First-principles data

HSE06 on r²SCAN geometries predicts that an In atom (bonded to 5 O; 2.45 Å from the defect) at an O vacancy holding one H (charge +1; as H on metal; the missing O was bonded to 3 In; nearest metals In at 2.0 Å, In at 2.1 Å, In at 2.5 Å, Ga at 3.2 Å and In at 3.5 Å) in amorphous In-Ga mixed oxide with a molar In-to-Ga ratio of 1:1 (remark: such values missed their lab check, which had only other elements; a learned potential made the glass) has a C_Q (e²qQ/h) of ¹¹⁵In of -318 MHz. r²SCAN predicts that an In atom (bonded to 6 O; 3.15 Å from the defect) at interstitial H (charge +1; as a hydroxyl; nearest metals Zn at 2.3 Å, In at 2.4 Å, In at 2.5 Å, Zn at 2.6 Å and In at 3.0 Å) in amorphous In-Ga-Zn-O (In:Ga:Zn = 5:1:6) (remark: such values missed their lab check, which had only other elements; a learned potential made the glass) has a C_Q (e²qQ/h) of ¹¹⁵In of -150 MHz and a quadrupolar asymmetry parameter η_Q of 0.62. HSE06 on r²SCAN geometries gives an In atom (bonded to 5 O; to 4 O without the defect; 2.74 Å from the defect) at interstitial H (charge -1; as a hydroxyl; nearest metals Zn at 2.3 Å, Ga at 2.3 Å, Zn at 2.6 Å, Zn at 2.7 Å and In at 2.7 Å) in amorphous In-Ga-Zn-O (In:Ga:Zn = 4:2:3) (remark: such values missed their lab check, which had only other elements; a learned potential made the glass; metals trap two of the electrons, and in HSE06 such forms are almost never as stable as charge +1) a C_Q (e²qQ/h) of ¹¹⁵In of 160 MHz. r²SCAN predicts that an In atom (bonded to 5 O; 3.73 Å from the defect) at an O vacancy (charge 0; the missing O was bonded to 1 Ga and 3 Zn; nearest metals Zn at 1.5 Å, Zn at 1.6 Å, Zn at 1.6 Å, Ga at 2.7 Å and In at 3.5 Å) in amorphous In-Ga-Zn oxide (In:Ga:Zn = 1:2:1) (remark: such values missed their lab check, which had only other elements; a learned potential made the glass) has a C_Q (e²qQ/h) of ¹¹⁵In of -119 MHz and a quadrupolar asymmetry parameter η_Q of 0.43. HSE06 on r²SCAN geometries gives an In atom (bonded to 5 O; to 4 O without the defect; 3.97 Å from the defect) at an O vacancy holding one H (charge +1; as H on metal; the missing O was bonded to 1 In and 2 Ga; nearest metals Ga at 2.1 Å, Ga at 2.5 Å, In at 3.1 Å, Ga at 3.2 Å and Ga at 3.6 Å) in amorphous In-Ga mixed oxide with a molar In-to-Ga ratio of 2:1 (remark: such values missed their lab check, which had only other elements; a learned potential made the glass) a C_Q (e²qQ/h) of ¹¹⁵In of -359 MHz. HSE06 on r²SCAN geometries gives an In atom (with a share of the trapped electrons; neighbours O at 2.12, 2.14, 2.23 and 2.27 Å; nearest metal Zn at 2.65 Å; 2.04 Å from the defect) at an O vacancy holding one H (charge -1; as H on metal; the missing O was bonded to 1 In and 3 Zn; nearest metals Zn at 1.5 Å, Zn at 1.8 Å, In at 2.0 Å, Zn at 2.5 Å and Zn at 3.1 Å) in amorphous In-Zn oxide (In:Zn = 1:3) (remark: such values missed their lab check, which had only other elements; a learned potential made the glass; it may ionize in a larger cell; metals trap two of the electrons, and in HSE06 such forms are almost never as stable as charge +1) a C_Q (e²qQ/h) of ¹¹⁵In of -213 MHz and a quadrupolar asymmetry parameter η_Q of 0.70. HSE06 on r²SCAN geometries predicts that an In atom (bonded to 5 O at 2.03 to 2.28 Å) in low-density a-InGaZnO₄ (ρ = 5.24 g/cm³) (defect-free, quenched sample 6) (remark: such values missed their lab check, which had only other elements; a learned potential made the glass) has a C_Q (e²qQ/h) of ¹¹⁵In of -409 MHz. r²SCAN gives an In atom (bonded to 5 O at 2.03 to 2.24 Å) in amorphous In-Ga-Zn-O (In:Ga:Zn = 5:1:3) (defect-free, quenched sample 3) (remark: such values missed their lab check, which had only other elements; a learned potential made the glass) a C_Q (e²qQ/h) of ¹¹⁵In of -159 MHz and a quadrupolar asymmetry parameter η_Q of 0.66. LAK on r²SCAN geometries gives an In atom (with a share of the trapped electrons; neighbours O at 2.10, 2.14, 2.20 and 2.43 Å; nearest metal Zn at 2.76 Å; 3.35 Å from the defect) at an O vacancy holding one H (charge -1; as H on metal; the missing O was bonded to 1 In, 1 Ga and 2 Zn; nearest metals Zn at 1.9 Å, Zn at 1.9 Å, In at 2.5 Å, Ga at 2.9 Å and In at 3.4 Å) in amorphous In-Ga-Zn-O (In:Ga:Zn = 1:1:2) (remark: such values missed their lab check, which had only other elements; a learned potential made the glass; it may ionize in a larger cell; metals trap two of the electrons, and in HSE06 such forms are almost never as stable as charge +1; includes a lasting rearrangement of the glass) a C_Q (e²qQ/h) of ¹¹⁵In of -278 MHz and a quadrupolar asymmetry parameter η_Q of 0.47. HSE06 on r²SCAN geometries predicts that an In atom (bonded to 5 O at 2.08 to 2.29 Å) in amorphous In-Ga-Zn oxide (In:Ga:Zn = 10:1:1) (defect-free, quenched sample 2) (remark: such values missed their lab check, which had only other elements; a learned potential made the glass) has a C_Q (e²qQ/h) of ¹¹⁵In of 132 MHz. r²SCAN gives an In atom (bonded to 5 O; to 6 O without the defect; 3.65 Å from the defect) at interstitial H (charge -1; as a hydroxyl; nearest metals Zn at 2.6 Å, In at 2.7 Å, In at 2.7 Å, In at 2.8 Å and Zn at 3.0 Å) in amorphous In-Ga-Zn-O (In:Ga:Zn = 2:1:2) (remark: such values missed their lab check, which had only other elements; a learned potential made the glass; metals trap two of the electrons, and in HSE06 such forms are almost never as stable as charge +1; includes a lasting rearrangement of the glass) a C_Q (e²qQ/h) of ¹¹⁵In of 98 MHz and a quadrupolar asymmetry parameter η_Q of 0.86. HSE06 on r²SCAN geometries predicts that an In atom (bonded to 5 O at 2.06 to 2.31 Å) in amorphous-phase In₂O₃ (defect-free, quenched sample 4) (remark: such values missed their lab check, which had only other elements; a learned potential made the glass) has a C_Q (e²qQ/h) of ¹¹⁵In of -186 MHz. LAK on r²SCAN geometries gives an In atom (bonded to 5 O; 3.62 Å from the defect) at an O vacancy (charge +2; the missing O was bonded to 2 In and 1 Ga; nearest metals In at 2.2 Å, Ga at 2.3 Å, In at 2.6 Å, In at 3.0 Å and Ga at 3.4 Å) in amorphous In-Ga-Zn-O (In:Ga:Zn = 3:2:1) (remark: such values missed their lab check, which had only other elements; a learned potential made the glass) a C_Q (e²qQ/h) of ¹¹⁵In of -269 MHz. r²SCAN predicts that an In atom (bonded to 5 O; 2.61 Å from the defect) at an O vacancy holding two H (charge +2; as one H on metal and a hydroxyl; the missing O was bonded to 1 In and 3 Zn; nearest metals Zn at 1.7 Å, Zn at 2.2 Å, Zn at 2.2 Å, In at 2.5 Å and Zn at 3.0 Å) in amorphous In-Ga-Zn-O (In:Ga:Zn = 2:1:3) (remark: such values missed their lab check, which had only other elements; a learned potential made the glass) has a C_Q (e²qQ/h) of ¹¹⁵In of -220 MHz and a quadrupolar asymmetry parameter η_Q of 0.56. r²SCAN predicts that an In atom (with a share of the trapped electrons; neighbours O at 2.13, 2.24 and 2.28 Å; nearest metal In at 2.94 Å; 1.91 Å from the defect) at an O vacancy (charge 0; the missing O was bonded to 4 In; nearest metals In at 1.9 Å, In at 2.1 Å, In at 2.2 Å, Ga at 3.3 Å and In at 3.6 Å) in amorphous In-Ga oxide (In:Ga = 1:2) (remark: such values missed their lab check, which had only other elements; a learned potential made the glass) has a C_Q (e²qQ/h) of ¹¹⁵In of -258 MHz and a quadrupolar asymmetry parameter η_Q of 0.66. r²SCAN with semicore states gives an In atom (bonded to 5 O at 2.09 to 2.19 Å) in amorphous In-Ga-Zn oxide (In:Ga:Zn = 3:1:2) (defect-free, quenched sample 3) (remark: such values missed their lab check, which had only other elements; a learned potential made the glass; the sign means little, as η is near 1) a C_Q (e²qQ/h) of ¹¹⁵In of 256 MHz. r²SCAN gives an In atom (bonded to 5 O; to 6 O without the defect; 2.35 Å from the defect) at an O vacancy holding one H (charge +1; as H on metal; the missing O was bonded to 3 In and 1 Zn; nearest metals Zn at 1.9 Å, In at 2.1 Å, In at 2.2 Å, In at 2.4 Å and In at 3.6 Å) in amorphous In-Ga-Zn oxide (In:Ga:Zn = 4:1:1) (remark: such values missed their lab check, which had only other elements; a learned potential made the glass; the sign means little, as η is near 1) a C_Q (e²qQ/h) of ¹¹⁵In of -187 MHz and a quadrupolar asymmetry parameter η_Q of 0.93. LAK on r²SCAN geometries gives an In atom (bonded to 5 O and 1 H; to 5 O without the defect; 2.04 Å from the defect) at interstitial H (charge -1; as H on metal; nearest metals In at 1.8 Å, In at 2.0 Å, In at 2.9 Å, In at 2.9 Å and In at 3.0 Å) in amorphous In-Zn oxide (In:Zn = 1:1) (remark: such values missed their lab check, which had only other elements; a learned potential made the glass; usually not the lowest form at this charge) a C_Q (e²qQ/h) of ¹¹⁵In of 166 MHz. LAK on r²SCAN geometries predicts that an In atom (bonded to 5 O at 2.08 to 2.33 Å) in amorphous In-Ga-Zn oxide (In:Ga:Zn = 2:1:1) (defect-free, quenched sample 5) (remark: such values missed their lab check, which had only other elements; a learned potential made the glass; the sign means little, as η is near 1) has a C_Q (e²qQ/h) of ¹¹⁵In of -139 MHz. HSE06 on r²SCAN geometries predicts that an In atom (bonded to 6 O at 2.10 to 2.30 Å) in amorphous In-Zn mixed oxide with a molar In-to-Zn ratio of 2:1 (defect-free, quenched sample 2) (remark: such values missed their lab check, which had only other elements; a learned potential made the glass) has a C_Q (e²qQ/h) of ¹¹⁵In of -180 MHz. r²SCAN with semicore states predicts that an In atom (bonded to 5 O at 2.03 to 2.18 Å) in amorphous In-Zn mixed oxide with a molar In-to-Zn ratio of 5:1 (defect-free, quenched sample 1) (remark: such values missed their lab check, which had only other elements; a learned potential made the glass) has a C_Q (e²qQ/h) of ¹¹⁵In of -254 MHz. HSE06 on r²SCAN geometries predicts that an In atom (bonded to 6 O; to 4 O without the defect; 3.91 Å from the defect) at interstitial H (charge -1; as a hydroxyl; nearest metals In at 2.5 Å, In at 2.6 Å, In at 2.7 Å, Zn at 2.8 Å and In at 2.8 Å) in amorphous In-Ga-Zn-O (In:Ga:Zn = 3:1:1) (remark: such values missed their lab check, which had only other elements; a learned potential made the glass; metals trap two of the electrons, and in HSE06 such forms are almost never as stable as charge +1; includes a lasting rearrangement of the glass; the sign means little, as η is near 1) has a C_Q (e²qQ/h) of ¹¹⁵In of 136 MHz. LAK on r²SCAN geometries predicts that an In atom (bonded to 7 O at 2.03 to 2.64 Å) in amorphous In-Ga mixed oxide with a molar In-to-Ga ratio of 3:1 (defect-free, quenched sample 2) (remark: such values missed their lab check, which had only other elements; a learned potential made the glass) has a C_Q (e²qQ/h) of ¹¹⁵In of -294 MHz.